{"formula": "free-standing Hf0.5Zr0.5O2 slab (parent phase: polar orthorhombic Pca21, orientation: (010), cation layers: 6)", "case": "P ∥ c, alternating Hf/Zr planes, unpassivated", "xc": "one-shot HSE06 on r²SCAN+rVV10 orbitals and geometries", "remark": "not checked against measurements; the k-mesh can miss a band edge", "average bulk-based EA of the two surfaces [eV]": 2.68}
{"formula": "a free-standing (010) film of 6 cation layers cut from monoclinic (P21/c) HfO2", "case": "with 1 × (O added as a peroxide) on each face per 26 Å² cell", "xc": "one-shot HSE06 on r²SCAN+rVV10 orbitals and geometries", "remark": "not checked against measurements; the k-mesh can miss a band edge", "average bulk-based EA of the two surfaces [eV]": 3.14}
{"formula": "free-standing ZrO2 slab (parent phase: polar orthorhombic Pca21, orientation: (111), cation layers: 5)", "case": "polar c axis, OH⁻ groups added to the positive face and H⁺ ions to the negative face, 2 of each per 46 Å² surface cell", "xc": "one-shot HSE06 on r²SCAN+rVV10 orbitals and geometries", "remark": "not checked against measurements; sensitive to the arrangement of H; the k-mesh can miss a band edge", "bulk-referenced electron affinity (positive polarization face) [eV]": 0.90, "bulk-based EA of the negatively polarized surface [eV]": 0.89}